Calculated properties

Crystal & Space group & Case & Method & Surface energy [J m-2] \\
\hline
Sc6In2O (scandium indium oxide) & Fm-3m & (111) surface, 15.4 Å slab & DFT-r2SCAN & 1.30 \\